DFT results

Ca2H3Br (space group P6_3/mmc)
functional: DFT-r2SCAN
calculated electronic band gap: 2.08 eV

Pt3In8 (space group Pm-3m)
functional: r2SCAN+rVV10
volume: 22.8 Å3/atom

Ba2O(CO3) (space group Fmm2)
functional: DFT-r2SCAN
calculated electronic band gap: 2.82 eV

arsenic-doped ZnTe with a dopant concentration of 10^19.9 cm⁻³, grown at 1000 °C and anion share 0.3
functional: r2SCAN
remark: in holes, at the solubility limit
log10 doping limit (cm⁻³): 20.41